DFT results

We ran GGA-PBEsol on the (010) surface of CdHgZn2Te4 [Cm] (4.4 Å film) and found that its surface energy is 0.2 J/m^2. We ran HSE on Va_S× (6-fold site) in beta-BiCsS2 [P21/c, #14] (vs. pure elements, 32 atoms/cell) (remark: doubtful: it includes the strain energy of another functional's geometry) and found that its defect formation energy is 1.7 eV. We ran GGA-PBEsol on the (010) surface of TiV4Cr [C2/m] (8.3 Å film) and found that its N(E) within ~0.2 eV of EF is 1.364 states/eV per atom. When the PtTa8 (100) surface [I4/mmm, #139] (14.4 Å slab) is calculated with GGA-PBEsol, the surface energy is 3.4 J/m^2.